Calculated properties

At the PBEsol + Boltzmann transport with a constant relaxation time level, LaAuSn (P63mc) (r2SCAN structure) (remark: the same calculation in r2SCAN missed its lab check on Hall coefficients for a constant mean free path; its Fermi surface is small, so slight doping could change this greatly) shows an ordinary R_H (B ∥ a, B → 0, 295 K) of 229 ×10⁻¹⁰ m³/C, a R_H (ordinary, B → 0, B ∥ c, T = 295 K, negative if electron-like) of 383 ×10⁻¹⁰ m³/C and a directional mean of the ordinary Hall coefficient for ω_cτ ≪ 1 at 295 K (R_H < 0 for electrons) of 280 ×10⁻¹⁰ m³/C.

At the LAK + Boltzmann transport with a constant relaxation time level, Y₅Ge₄ (Cmce) (r²SCAN geometry, b < c < a setting) (remark: the same calculation in r2SCAN missed its lab check on Hall coefficients for a constant mean free path; so anisotropic that a polycrystal's value can lie far from the mean) shows an ordinary R_H (B ∥ a, B → 0, 295 K) of 15.2 ×10⁻¹⁰ m³/C, an ordinary R_H at 295 K (H ∥ b, low-field limit, negative if electron-like) of 1.23 ×10⁻¹⁰ m³/C, a R_H (ordinary, B → 0, B ∥ c, T = 295 K, negative if electron-like) of 6.88 ×10⁻¹⁰ m³/C and a directional mean of the ordinary Hall coefficient for ω_cτ ≪ 1 at 295 K (R_H < 0 for electrons) of 7.75 ×10⁻¹⁰ m³/C.

According to PBEsol + Boltzmann transport with a constant mean free path, VIr3 (Pm-3m) (r2SCAN structure) (remark: the same calculation in r2SCAN missed its lab check) has a weak-field ordinary Hall coefficient at 295 K of 0.526 ×10⁻¹⁰ m³/C.

At the r²SCAN + Boltzmann transport with a constant mean free path level, OsMo₂B₂ (Pnnm) (structure optimized with r2SCAN, axes chosen so that b > a > c) (remark: this method missed its lab check; the bands' parts of the mean Hall coefficient nearly cancel, so unequal scattering could change even its sign) shows an ordinary R_H (B ∥ a, B → 0, 295 K) of -2.25 ×10⁻¹⁰ m³/C, an ordinary R_H at 295 K (H ∥ b, low-field limit, negative if electron-like) of -0.135 ×10⁻¹⁰ m³/C, a R_H (ordinary, B → 0, B ∥ c, T = 295 K, negative if electron-like) of -0.008 ×10⁻¹⁰ m³/C and a directional mean of the ordinary Hall coefficient for ω_cτ ≪ 1 at 295 K (R_H < 0 for electrons) of -0.797 ×10⁻¹⁰ m³/C.

At the HSE06 + Boltzmann transport with a constant relaxation time level, BiBa₂ (I4/mmm) (r2SCAN-relaxed structure) (remark: the same calculation in r2SCAN missed its lab check on Hall coefficients for a constant mean free path; without dispersion, so weakly bound layers or chains may lie too far apart; the mean Hall coefficient's sign depends on the scattering that is assumed; so anisotropic that a polycrystal's value can lie far from the mean) shows an ordinary R_H (B ∥ a, B → 0, 295 K) of 28.3 ×10⁻¹⁰ m³/C, a R_H (ordinary, B → 0, B ∥ c, T = 295 K, negative if electron-like) of -2.33 ×10⁻¹⁰ m³/C and a directional mean of the ordinary Hall coefficient for ω_cτ ≪ 1 at 295 K (R_H < 0 for electrons) of 18.1 ×10⁻¹⁰ m³/C.

According to r²SCAN + Boltzmann transport with a constant mean free path, Nb₅Ba₂O₉ (P4/mmm) (r2SCAN-relaxed structure) (remark: this method missed its lab check; so anisotropic that a polycrystal's value can lie far from the mean) has an ordinary R_H (B ∥ a, B → 0, 295 K) of -2.99 ×10⁻¹⁰ m³/C, a R_H (ordinary, B → 0, B ∥ c, T = 295 K, negative if electron-like) of -4.09 ×10⁻¹⁰ m³/C and a directional mean of the ordinary Hall coefficient for ω_cτ ≪ 1 at 295 K (R_H < 0 for electrons) of -3.35 ×10⁻¹⁰ m³/C.

At the r²SCAN with spin–orbit coupling + Boltzmann transport with a constant relaxation time level, L12 AuCu₃ (r2SCAN-relaxed structure) (remark: the same calculation in r2SCAN missed its lab check on Hall coefficients for a constant mean free path; the mean Hall coefficient's sign depends on the scattering that is assumed) shows a weak-field ordinary Hall coefficient at 295 K of 0.061 ×10⁻¹⁰ m³/C.

At the PBEsol + Boltzmann transport with a constant relaxation time level, Ru₈La₃B₆ (Fmmm) (relaxed using the r2SCAN functional, a the shortest axis and c the longest) (remark: the same calculation in r2SCAN missed its lab check on Hall coefficients for a constant mean free path; a component's sign depends on the scattering that is assumed) shows an ordinary R_H (B ∥ a, B → 0, 295 K) of 1.71 ×10⁻¹⁰ m³/C, an ordinary R_H at 295 K (H ∥ b, low-field limit, negative if electron-like) of 2.44 ×10⁻¹⁰ m³/C, a R_H (ordinary, B → 0, B ∥ c, T = 295 K, negative if electron-like) of -2.21 ×10⁻¹⁰ m³/C and a directional mean of the ordinary Hall coefficient for ω_cτ ≪ 1 at 295 K (R_H < 0 for electrons) of 0.649 ×10⁻¹⁰ m³/C.

According to r²SCAN with spin–orbit coupling + Boltzmann transport with a constant relaxation time, LaIr2B2C (I4/mmm) (r2SCAN structure) (remark: the same calculation in r2SCAN missed its lab check on Hall coefficients for a constant mean free path) has an ordinary R_H (B ∥ a, B → 0, 295 K) of 4.56 ×10⁻¹⁰ m³/C, a R_H (ordinary, B → 0, B ∥ c, T = 295 K, negative if electron-like) of 0.328 ×10⁻¹⁰ m³/C and a directional mean of the ordinary Hall coefficient for ω_cτ ≪ 1 at 295 K (R_H < 0 for electrons) of 3.15 ×10⁻¹⁰ m³/C.

According to r²SCAN + Boltzmann transport with a constant relaxation time, blue gold (In₂Au) (r2SCAN-relaxed structure) (remark: this method missed its lab check on Hall coefficients for a constant mean free path) has a weak-field ordinary Hall coefficient at 295 K of 1.03 ×10⁻¹⁰ m³/C.

According to PBEsol + Boltzmann transport with a constant relaxation time, RhLi₄H₄ (I4/m) (r2SCAN-relaxed structure) (remark: the same calculation in r2SCAN missed its lab check on Hall coefficients for a constant mean free path; a component's sign depends on the scattering that is assumed) has an ordinary R_H (B ∥ a, B → 0, 295 K) of -0.006 ×10⁻¹⁰ m³/C, a R_H (ordinary, B → 0, B ∥ c, T = 295 K, negative if electron-like) of -6.79 ×10⁻¹⁰ m³/C and a directional mean of the ordinary Hall coefficient for ω_cτ ≪ 1 at 295 K (R_H < 0 for electrons) of -2.27 ×10⁻¹⁰ m³/C.

According to LAK + Boltzmann transport with a constant mean free path, Ir₃Y₂Si₅ (Ibam) (structure optimized with r2SCAN, axes chosen so that b > a > c) (remark: the same calculation in r2SCAN missed its lab check) has an ordinary R_H (B ∥ a, B → 0, 295 K) of 4.35 ×10⁻¹⁰ m³/C, an ordinary R_H at 295 K (H ∥ b, low-field limit, negative if electron-like) of -2.92 ×10⁻¹⁰ m³/C, a R_H (ordinary, B → 0, B ∥ c, T = 295 K, negative if electron-like) of 3.06 ×10⁻¹⁰ m³/C and a directional mean of the ordinary Hall coefficient for ω_cτ ≪ 1 at 295 K (R_H < 0 for electrons) of 1.50 ×10⁻¹⁰ m³/C.

According to LAK + Boltzmann transport with a constant mean free path, Al₂Au₃Sr (Pnma) (r²SCAN geometry, b < c < a setting) (remark: the same calculation in r2SCAN missed its lab check; a component's sign depends on the scattering that is assumed) has an ordinary R_H (B ∥ a, B → 0, 295 K) of -0.423 ×10⁻¹⁰ m³/C, an ordinary R_H at 295 K (H ∥ b, low-field limit, negative if electron-like) of -4.44 ×10⁻¹⁰ m³/C, a R_H (ordinary, B → 0, B ∥ c, T = 295 K, negative if electron-like) of -5.64 ×10⁻¹⁰ m³/C and a directional mean of the ordinary Hall coefficient for ω_cτ ≪ 1 at 295 K (R_H < 0 for electrons) of -3.50 ×10⁻¹⁰ m³/C.

According to LAK + Boltzmann transport with a constant mean free path, Ca3Ni4Ga4 (I-43m) (r2SCAN structure) (remark: the same calculation in r2SCAN missed its lab check) has a weak-field ordinary Hall coefficient at 295 K of -3.28 ×10⁻¹⁰ m³/C.

According to PBEsol + Boltzmann transport with a constant relaxation time, Ni₅La₂B₄ (C2/m) (r²SCAN geometry, b < c < a setting) (remark: the same calculation in r2SCAN missed its lab check on Hall coefficients for a constant mean free path; so anisotropic that a polycrystal's value can lie far from the mean) has a directional mean of the ordinary Hall coefficient for ω_cτ ≪ 1 at 295 K (R_H < 0 for electrons) of -0.951 ×10⁻¹⁰ m³/C.

At the PBEsol + Boltzmann transport with a constant relaxation time level, Pt₂LaSi₂ (P4/nmm) (r2SCAN-relaxed structure) (remark: the same calculation in r2SCAN missed its lab check on Hall coefficients for a constant mean free path; the mean Hall coefficient's sign depends on the scattering that is assumed; so anisotropic that a polycrystal's value can lie far from the mean) shows an ordinary R_H (B ∥ a, B → 0, 295 K) of 0.436 ×10⁻¹⁰ m³/C, a R_H (ordinary, B → 0, B ∥ c, T = 295 K, negative if electron-like) of -0.438 ×10⁻¹⁰ m³/C and a directional mean of the ordinary Hall coefficient for ω_cτ ≪ 1 at 295 K (R_H < 0 for electrons) of 0.145 ×10⁻¹⁰ m³/C.

According to r²SCAN + Boltzmann transport with a constant mean free path, LuNiSi2 (Cmcm) (r2SCAN structure, axes a < c < b) (remark: this method missed its lab check; a component's sign depends on the scattering that is assumed) has an ordinary R_H (B ∥ a, B → 0, 295 K) of 3.58 ×10⁻¹⁰ m³/C, an ordinary R_H at 295 K (H ∥ b, low-field limit, negative if electron-like) of 1.02 ×10⁻¹⁰ m³/C, a R_H (ordinary, B → 0, B ∥ c, T = 295 K, negative if electron-like) of 0.671 ×10⁻¹⁰ m³/C and a directional mean of the ordinary Hall coefficient for ω_cτ ≪ 1 at 295 K (R_H < 0 for electrons) of 1.76 ×10⁻¹⁰ m³/C.

According to r²SCAN with spin–orbit coupling + Boltzmann transport with a constant relaxation time, tungsten (W) (Im3̄m) (r2SCAN-relaxed structure) (remark: the same calculation in r2SCAN missed its lab check on Hall coefficients for a constant mean free path; the mean Hall coefficient's sign depends on the scattering that is assumed) has a weak-field ordinary Hall coefficient at 295 K of 0.651 ×10⁻¹⁰ m³/C.

According to HSE06 + Boltzmann transport with a constant relaxation time, PtLi₂Sb (F4̄3m) (r2SCAN-relaxed structure) (remark: the same calculation in r2SCAN missed its lab check on Hall coefficients for a constant mean free path) has a weak-field ordinary Hall coefficient at 295 K of 2.27 ×10⁻¹⁰ m³/C.

At the r²SCAN with spin–orbit coupling + Boltzmann transport with a constant relaxation time level, BaNiSn3 (I4mm) (r2SCAN structure) (remark: the same calculation in r2SCAN missed its lab check on Hall coefficients for a constant mean free path) shows an ordinary R_H (B ∥ a, B → 0, 295 K) of 3.81 ×10⁻¹⁰ m³/C, a R_H (ordinary, B → 0, B ∥ c, T = 295 K, negative if electron-like) of 4.92 ×10⁻¹⁰ m³/C and a directional mean of the ordinary Hall coefficient for ω_cτ ≪ 1 at 295 K (R_H < 0 for electrons) of 4.18 ×10⁻¹⁰ m³/C.

At the r²SCAN + Boltzmann transport with a constant mean free path level, Be₅Hf (P6/mmm) (r2SCAN-relaxed structure) (remark: this method missed its lab check) shows an ordinary R_H (B ∥ a, B → 0, 295 K) of 4.97 ×10⁻¹⁰ m³/C, a R_H (ordinary, B → 0, B ∥ c, T = 295 K, negative if electron-like) of 6.35 ×10⁻¹⁰ m³/C and a directional mean of the ordinary Hall coefficient for ω_cτ ≪ 1 at 295 K (R_H < 0 for electrons) of 5.43 ×10⁻¹⁰ m³/C.

At the LAK + Boltzmann transport with a constant mean free path level, InPd₂Hf₂ (P4/mbm) (r2SCAN-relaxed structure) (remark: the same calculation in r2SCAN missed its lab check; so anisotropic that a polycrystal's value can lie far from the mean) shows an ordinary R_H (B ∥ a, B → 0, 295 K) of 0.049 ×10⁻¹⁰ m³/C, a R_H (ordinary, B → 0, B ∥ c, T = 295 K, negative if electron-like) of 4.41 ×10⁻¹⁰ m³/C and a directional mean of the ordinary Hall coefficient for ω_cτ ≪ 1 at 295 K (R_H < 0 for electrons) of 1.50 ×10⁻¹⁰ m³/C.

According to HSE06 + Boltzmann transport with a constant relaxation time, Cu₂MgLa₂ (P4/mbm) (r2SCAN-relaxed structure) (remark: the same calculation in r2SCAN missed its lab check on Hall coefficients for a constant mean free path) has an ordinary R_H (B ∥ a, B → 0, 295 K) of -3.96 ×10⁻¹⁰ m³/C, a R_H (ordinary, B → 0, B ∥ c, T = 295 K, negative if electron-like) of -1.99 ×10⁻¹⁰ m³/C and a directional mean of the ordinary Hall coefficient for ω_cτ ≪ 1 at 295 K (R_H < 0 for electrons) of -3.30 ×10⁻¹⁰ m³/C.

According to HSE06 + Boltzmann transport with a constant mean free path, IrLuGe (Pnma) (r²SCAN geometry, b < a < c setting) (remark: the same calculation in r2SCAN missed its lab check; the mean Hall coefficient's sign depends on the scattering that is assumed) has an ordinary R_H (B ∥ a, B → 0, 295 K) of 11.8 ×10⁻¹⁰ m³/C, an ordinary R_H at 295 K (H ∥ b, low-field limit, negative if electron-like) of 1.69 ×10⁻¹⁰ m³/C, a R_H (ordinary, B → 0, B ∥ c, T = 295 K, negative if electron-like) of -18.5 ×10⁻¹⁰ m³/C and a directional mean of the ordinary Hall coefficient for ω_cτ ≪ 1 at 295 K (R_H < 0 for electrons) of -1.67 ×10⁻¹⁰ m³/C.